{"formula": "cubic GaAs", "case": "substitutional lithium on the gallium site (Li_Ga)", "xc": "the study of a defect in DD-RSH-CAM (with r2SCAN's lattice and size correction)", "distance of the deepest charge transition level from the closer band edge, calculated with DD-RSH-CAM [eV]": 0.52}